Simulation summary

Compound; Space group; Case; Functional; Remark; Result; measured
TiAuAl; No. 187; -; PBEsol; -; "electronic density of states near the Fermi level (within about 0.2 eV) 0.811 states/eV per atom; average band velocity magnitude at EF 3.024 10⁵ m/s; energy relative to the F-43m phase -34.21 meV atom⁻¹"; -
Rb2HgBr3Cl; No. 8; -; PBEsol; -; bulk modulus 18 GPa; -
Li2LaRhO4; No. 10; -; PBEsol; -; "transverse elastic wave velocity in the polycrystal 2.567 km/s; θD^el 379.9 K"; -
Ca2CdWO6; No. 146; -; vdW-DF3-opt1; -; calculated Eg (direct) 3.278 eV; -
BaSiO3 (barium metasilicate); No. 166; uniaxially strained by -1.5% along [1-100]; rigid-ion Morse (force field); -; average volume per atom 12.2 Å³ per atom; -
Ta2Ru2CN; No. 6; -; PBEsol; -; "electronic density of states near the Fermi level (within about 0.2 eV) 0.578 states/eV per atom; GH 79.58 GPa; Hill Young's modulus EH 214.0 GPa; intraband plasma frequency ωp (isotropic average) 2.894 eV; ρ × λ (directional average) 15.59 10⁻¹⁶ Ω m²; Voigt-Reuss-Hill Poisson ratio ν_VRH 0.344"; -
In5Ga2Sb7; No. 119; -; r2SCAN0; -; calculated Eg (direct) 0.974 eV; -
YScAlN3; No. 156; -; mBJ; -; average electron effective mass 0.39 m_e; -
Cu3Ni3Sn2; No. 69; +1.5% biaxial strain parallel to (100); HISS+SOC; doubtful: it relaxed to a cell whose proportions differ from the given one's by over 8%; average volume per atom 13.3 Å³ per atom; -
Sc2AgAl; P4/mmm; on the lattice of Sc2CuAl; AM05; -; "electronic density of states near the Fermi level (within about 0.2 eV) 0.688 states/eV per atom; average band velocity magnitude at EF 3.008 10⁵ m/s"; -
Hf6N2O; No. 162; -; HSE06; -; electronic density of states near the Fermi level (within about 0.2 eV) 0.502 states/eV per atom; -
2H-zinc monosulfide; -; uniaxially strained by -1.5% along [1-100]; HSE06; -; calculated Eg (direct) 3.412 eV; unstrained ZnS (2H, P63mc): band gap = 3.91 eV (2 K, gap at Gamma)
YGa4BN6; P3m1; -; DD-PBE0; -; calculated electronic band gap 2.82 eV; -
ScZrP2; No. 166; -; LAK; -; average volume per atom 19.0 Å³ per atom; -
La3FeBi; No. 160; +2% biaxial strain parallel to (0001); PBEsol; without LO-TO splitting; top zone-centre optical mode 122 cm⁻¹; -
ZnHgSe2; No. 8; uniaxially strained by +2% along [001]; SOGGA11; -; average volume per atom 28.3 Å³ per atom; -
CuSn2; No. 140; -; WC; -; calculated electronic band gap 0.00 eV; -
alpha-PbO; P4/nmm; -; r2SCAN+rVV10; -; "lattice parameter a 3.991 Å; density ρ 9.327 g cm⁻³; mean nearest-neighbour (NN) spacing 2.322 Å; minimum distance from O to its nearest neighbors 2.322 Å; longest O–neighbour distance in the first coordination sphere 2.322 Å"; a = 3.976, c = 5.025 Å (tetragonal), density = 9.36 g/cm³ (red, 298 K)
WMo7; No. 139; -; PET-OMat-S (machine-learned potential); without LO-TO splitting; top zone-centre optical mode 245 cm⁻¹; -
CaMoSe4; No. 88; -; r2SCAN; without LO-TO splitting; top zone-centre optical mode 346 cm⁻¹; -
BeZn3O4; I-42m; -; SevenNet-0 (machine-learned potential); -; average volume per atom 10.8 Å³ per atom; -
BaMn2Sb2; No. 139; -; HSE06; "not the ground state; doubtful: it relaxed to a cell whose proportions differ from the given one's by over 8%"; net magnetic moment μ 1.98 Bohr magnetons per atom; -
RuAl2; No. 63; -; r2SCAN; -; "electronic density of states near the Fermi level (within about 0.2 eV) 0.326 states/eV per atom; GH 101.6 GPa; Hill Young's modulus EH 256.8 GPa; energy relative to the I4/mmm phase 65.31 meV atom⁻¹; Voigt-Reuss-Hill Poisson ratio ν_VRH 0.264; longitudinal sound speed in the polycrystalline material 7.120 km/s"; -
Ta2Nb; No. 139; -; r2SCAN; -; θD^el 256.1 K; -